Within r²SCAN, Y on Ge's site in diamond-cubic Ge (space group Fd-3m) (at the measured lattice, charge +1, atom: Ge with 4 Ge at 2.44 to 2.63 Å and 1 Y at 2.89 Å, 2.9 Å from the defect) is found to have a ground-state Bader charge of Ge of -0.19 e and a Ge Bader charge variation ΔQ with respect to the perfect lattice of -0.19 e.